Computed values

Calculations on CaF₆NiZn [P4₂nm] with r2SCAN+U yield a magnetic moment of 0.0 μB per atom. With hybrid DFT (HSE06), we obtain for CaNi₂O₈P₂ [R3̄] a theoretical least direct gap of 5.62 eV.